| Compound | Symmetry | Case | Method | Remark | Result |
|---|---|---|---|---|---|
| gas-phase reaction RuOF → RuO + F | - | - | a collision-limit estimate on PBE0-D3(BJ) with Lindemann falloff | not checked against measurements; a ground state's spin is unsure; spin-orbit coupling is treated only roughly; the products need a change of spin | log10 of the upper limit to the rate constant in s⁻¹ at 300 °C in 100 Pa of N₂ -29.4 |
| the fourth intermediate in the aqueous cleavage of the Si-O bond of SiF3-OAs(OH)2 (a cluster model of arsenic-doped oxide) by HF | - | 3 further explicit waters, etchant at 1 mol/L, associative path; at this point: adduct | B3LYP-D4/C-PCM | a structure keeps a stray imaginary mode | Si–O distance to the leaving group 1.921 angstrom |
| Ge-Ge bond-breaking attack of OH⁻(aq) on the GeH(GeH₃)(OH)-GeH₃ cluster model of germanium | - | associative attack at 1 molar etchant, with 3 more water molecules included explicitly | ωB97M-V/C-PCM//B3LYP-D4 | this method missed its lab check | Gibbs energy ΔG of the post-reactive complex relative to the reactants at infinite separation (25 °C) 18.2 kJ mol⁻¹ |
| one Cd atom on free-standing pristine monolayer 1T-PtSe2 | - | - | r²SCAN+rVV10 | not checked against measurements | out-of-plane migration barrier through the layer from the landing site 2.11 eV |
| Si₃N₄/Si(001) interface with a nearby nitrogen vacancy | - | 3-coordinated site (all Si) in amorphous Si₃N₄, 4.3 Å away from interface 2 | HSE | one site in one model | net magnetic moment (spin only) in charge state +1 0.00 μB; d_min(Si–Si) across the vacancy, q = +1 2.58 angstrom |
| RuAl | Pm3̄m | under uniaxial compression along [100], all other stress components relaxed | RPBE | - | true compressive stress at 0.8% compression 1.70 GPa; true compressive stress at 2% compression 4.41 GPa; true compressive stress at 4% compression 9.45 GPa; true compressive stress at 6% compression 15.5 GPa; true compressive stress at 8% compression 22.8 GPa; true compressive stress at 10% compression 31.5 GPa |
| InP | F4̄3m | under (110)[11̄0] shear, all other stress components relaxed | r²SCAN | - | strain along the plane normal under 42% shear -9.3 %; strain along the plane normal under 45.5% shear -10.6 %; strain along the plane normal under 49% shear -11.8 %; strain along the plane normal under 52.5% shear -12.9 %; strain along the plane normal under 56% shear -13.5 % |
| antipolar Pbca phase of Hf₀.₅Zr₀.₅O₂ with 3.12% of the cations replaced by La, another 3.12% by Sc and 1.56% of the O atoms removed for charge compensation | - | stress-free, Hf₁₅Zr₁₅LaScO₆₃ SQS supercell, one configuration | r²SCAN+rVV10 | not checked against measurements | energy referenced to the polar Pca21 structure -15.3 meV per formula unit |
| NH2 adsorbed on GaN(0001), with NH2 on three in four of the top Ga atoms and NH3 on the rest | - | coverage 0.95 × 10¹⁴ cm⁻², molecular state | r²SCAN+rVV10 | not checked against measurements; the slab has an unscreened polarization field | E_slab+ads − E_slab − E_ads,free -0.27 eV |
| gas-phase addition of H₂O to Ta((CH₃)₃CN)(N(CH₃)₂)3 to give Ta((CH₃)₃CNH)(N(CH₃)₂)3(OH) (with H₂O as the second reactant) | - | - | ωB97X-D3(BJ) | - | Hirshfeld charge of Ta in the first reactant 0.67 e; separation between the H and O atoms of the second reactant's reacting bond 0.96 angstrom; Mayer bond order of the reacting H-O bond in the second reactant 1.00 |
| Li dissolved interstitially in amorphous silicon nitride SiN:H with 20% H | - | E_F = E_CBM − E_g/2 | PBEsol on r²SCAN geometries | not checked against measurements; the glass is a bond-switching model | charge state with the lowest formation energy 1 e |
| the reaction Al(N(CH3)2)2* + RhCl(CO)2* → Al(N(CH3)2)2Cl* + Rh(CO)2* on Al/Rh-terminated RhAl(110) | - | - | harmonic transition-state theory on r²SCAN+rVV10//rev-vdW-DF2 | the same calculation in rev-vdW-DF2 missed its lab check on barriers | base-10 logarithm of the per-site forward rate constant in s⁻¹ at 200 °C and unit coverages 12.7; base-10 logarithm of the per-site forward rate constant in s⁻¹ at 300 °C and unit coverages 12.8; base-10 logarithm of the per-site forward rate constant in s⁻¹ at 400 °C and unit coverages 12.9; log10 of the reverse rate constant in s⁻¹ at 300 °C, per site at unit coverages 5.2 |